Simulation summary

r2SCAN gives rhombohedral BaZr(BO3)2 (#148) a gap slope with pressure of 11.8 meV/GPa, a calculated gap slope with log volume of -1.00 eV, a calculated least direct gap slope with log volume of -1.00 eV and a hydrostatic bulk modulus of 84.7 GPa. r2SCAN gives trigonal K3Sc(PO4)2 (#147) a gap slope with pressure of 30.3 meV/GPa, a calculated gap slope with log volume of -1.80 eV, a calculated least direct gap slope with log volume of -2.07 eV and a hydrostatic bulk modulus of 59.3 GPa. r2SCAN+U predicts that tetragonal Cs2V5O13 (#107) has a gap slope with pressure of -33.7 meV/GPa, a calculated gap slope with log volume of 0.54 eV, a calculated least direct gap slope with log volume of 0.46 eV, a log moment slope with log volume of 0.09 and a hydrostatic bulk modulus of 16.0 GPa. r2SCAN+U gives monoclinic Cu3TiO4 (#10) a gap slope with pressure of 7.4 meV/GPa, a calculated gap slope with log volume of -0.92 eV, a log moment slope with log volume of 0.14 and a hydrostatic bulk modulus of 123 GPa.